Calculated properties

| formula | space group | theory | remark | result | expt. |
|---|---|---|---|---|---|
| Y2O3 | Pbca, #61 | GAM | - | calculated lowest direct band-gap energy E_dir 4.666 eV | Y2O3 (cubic, Ia-3): band gap = 5.6 eV |
| Zr3TiS8 | P-43m | DFT-PBEsol | - | calculated lowest direct band-gap energy E_dir 0.584 eV | - |
| CuAs3O8 | C2/m, #12 | DFT-HSE06 | - | calculated lowest direct band-gap energy E_dir 0.949 eV | - |
| AuZnI3 | C2/m, #12 | evGW0@r2SCAN | doubtful: the cell's symmetry or starting geometry may have kept it from a lower structure | calculated lowest direct band-gap energy E_dir 2.158 eV; 50th-percentile optical transition energy 6.571 eV | - |